Computed values

crystal & case & method & remark & mean effective coordination number of Mg & mean bond length of Mg [Å] & mean Bader charge of Mg [e] & shortest distance from Mg to O vacancy [Å] & mean change in the bond vectors far from the dopants [Å] \\
\hline
free-standing rutile (P42/mnm) TiO$_{2}$(110) slab with 6 cation layers & 2×1 in-plane supercell, bare slab, 1 Mg replacing Ti plus 1 O vacancy in a 38 Å² cell, dopants in the topmost cation layer & r2SCAN+rVV10 & not checked against measurements & 5.0 & 2.084 & 1.70 & 4.56 & 0.03 \\